DFT results

## Ga2RaGeS6 (space group P1, no. 1)
r²SCAN results
nearest neighbours (Ge–S): 2.21 Å
nearest neighbours (Ga–S): 2.25 Å
nearest neighbours (Ra–S): 3.54 Å

## RbAlN4H8 (space group P4/n, no. 85)
r2SCAN+rVV10 results
nearest neighbours (N–H): 1.02 Å
nearest neighbours (Al–N): 1.86 Å
nearest neighbours (Rb–N): 3.24 Å

## Th2C2S (space group C2/c)
r²SCAN results
nearest neighbours (C–C): 1.39 Å
nearest neighbours (Th–C): 2.31 Å
nearest neighbours (Th–S): 2.99 Å

## ZnAu2Ba4 (space group Cm, no. 8)
r²SCAN results
nearest neighbours (Au–Zn): 2.99 Å
nearest neighbours (Ba–Au): 3.31 Å
nearest neighbours (Ba–Zn): 3.31 Å
nearest neighbours (Au–Au): 3.33 Å

## Hg2SiSe4 (space group I-4, no. 82)
r2SCAN+rVV10 results
nearest neighbours (Si–Se): 2.29 Å
nearest neighbours (Hg–Se): 2.67 Å

## WTl6Cl12 (space group R-3, no. 148)
r2SCAN+rVV10 results
nearest neighbours (W–Cl): 2.31 Å
nearest neighbours (Tl–Cl): 2.90 Å

## Gd6CrSi2S14 (space group P1)
r²SCAN results
nearest neighbours (Si–S): 2.09 Å
nearest neighbours (Cr–S): 2.47 Å
nearest neighbours (Gd–S): 2.73 Å

## CaNpCl6 (space group C2/m)
r2SCAN+rVV10 results
nearest neighbours (Np–Cl): 2.60 Å
nearest neighbours (Ca–Cl): 2.72 Å

## USr2Na3O6 (space group C2/m, no. 12)
r2SCAN+U results
nearest neighbours (U–O): 2.17 Å
nearest neighbours (Na–O): 2.43 Å
nearest neighbours (Sr–O): 2.50 Å

## VSI (space group P21/m, no. 11)
r2SCAN+rVV10 results
nearest neighbours (V–S): 2.39 Å
nearest neighbours (V–I): 2.76 Å

## CuTi3Sn2P6O24 (space group P1, no. 1)
r2SCAN+U results
nearest neighbours (P–O): 1.50 Å
nearest neighbours (Ti–O): 1.84 Å
nearest neighbours (Cu–O): 1.90 Å
nearest neighbours (Sn–O): 2.13 Å

## FeY3 (space group Pnma, no. 62)
r²SCAN results
nearest neighbours (Y–Fe): 2.73 Å

## ScAgCaS3 (space group Cmcm, no. 63)
r²SCAN results
nearest neighbours (Ag–S): 2.44 Å
nearest neighbours (Sc–S): 2.64 Å
nearest neighbours (Ca–S): 2.79 Å

## MnC6N2H4Br2 (space group P21, no. 4)
r2SCAN+rVV10 results
nearest neighbours (C–H): 1.08 Å
nearest neighbours (C–N): 1.15 Å
nearest neighbours (C–C): 1.38 Å
nearest neighbours (Mn–N): 2.18 Å
nearest neighbours (Mn–Br): 2.65 Å

## BiY6O12 (space group R-3, no. 148)
r²SCAN results
nearest neighbours (Bi–O): 2.10 Å
nearest neighbours (Y–O): 2.24 Å

## CaMn2O4 (space group P-1)
r2SCAN+U results
nearest neighbours (Mn–O): 1.90 Å
nearest neighbours (Ca–O): 2.35 Å

## CoAm2S2O14Te2 (space group P-1, no. 2)
r2SCAN+U results
nearest neighbours (S–O): 1.47 Å
nearest neighbours (Te–O): 1.88 Å
nearest neighbours (Co–O): 2.07 Å
nearest neighbours (Am–O): 2.35 Å

## C12H11N3O2 (space group P-1, no. 2)
r2SCAN+rVV10 results
nearest neighbours (H–N): 1.04 Å
nearest neighbours (C–H): 1.08 Å
nearest neighbours (C–O): 1.24 Å
nearest neighbours (C–N): 1.29 Å
nearest neighbours (C–C): 1.38 Å

## InZn (space group P21/m, no. 11)
r²SCAN results
nearest neighbours (Zn–Zn): 2.56 Å
nearest neighbours (Zn–In): 2.68 Å

## ZrMn6Fe6 (space group Cm)
r²SCAN results
nearest neighbours (Fe–Fe): 2.35 Å
nearest neighbours (Mn–Mn): 2.45 Å
nearest neighbours (Mn–Fe): 2.48 Å
nearest neighbours (Zr–Mn): 2.91 Å

## Ga2CdTeO6 (space group C2/c, no. 15)
r²SCAN results
nearest neighbours (Ga–O): 1.82 Å
nearest neighbours (Te–O): 1.97 Å
nearest neighbours (Cd–O): 2.20 Å

## YH2Br (space group R-3m)
r2SCAN+rVV10 results
nearest neighbours (Y–H): 2.17 Å
nearest neighbours (Y–Br): 2.90 Å

## In3YLa2Te6 (space group C2/m, no. 12)
r2SCAN+rVV10 results
nearest neighbours (Y–Te): 3.10 Å
nearest neighbours (La–Te): 3.22 Å
nearest neighbours (In–Te): 3.37 Å

## AlIn2Zr (space group I4/mmm, no. 139)
r²SCAN results
nearest neighbours (In–In): 2.93 Å
nearest neighbours (Zr–Al): 2.93 Å

## Ba4KSb3O (space group I4/mcm, no. 140)
r2SCAN+rVV10 results
nearest neighbours (Ba–O): 2.54 Å
nearest neighbours (Sb–Sb): 2.89 Å
nearest neighbours (Ba–Sb): 3.55 Å
nearest neighbours (K–Sb): 3.55 Å

## CaTeO4 (space group P21/c, no. 14)
r²SCAN results
nearest neighbours (Te–O): 1.84 Å
nearest neighbours (Ca–O): 2.25 Å

## Sc3Mg13 (space group Amm2)
r²SCAN results
nearest neighbours (Mg–Mg): 3.03 Å
nearest neighbours (Sc–Mg): 3.09 Å

## IrSrF6 (space group P-1, no. 2)
r²SCAN results
nearest neighbours (Ir–F): 1.92 Å
nearest neighbours (Sr–F): 2.64 Å

## TaPd4Au3 (space group C2/m)
r²SCAN results
nearest neighbours (Ta–Pd): 2.74 Å
nearest neighbours (Pd–Au): 2.76 Å

## Ru2LaSiP (space group I4mm, no. 107)
r²SCAN results
nearest neighbours (Ru–P): 2.34 Å
nearest neighbours (Ru–Si): 2.37 Å
nearest neighbours (La–Ru): 3.23 Å

## SnCuYSe2S (space group Cmcm, no. 63)
r²SCAN results
nearest neighbours (Cu–S): 2.38 Å
nearest neighbours (Cu–Se): 2.45 Å
nearest neighbours (Y–S): 2.75 Å
nearest neighbours (Sn–S): 3.04 Å

## Ca2MgPd3Sb4 (space group P-4m2)
r²SCAN results
nearest neighbours (Pd–Sb): 2.62 Å
nearest neighbours (Mg–Sb): 2.80 Å
nearest neighbours (Ca–Sb): 3.36 Å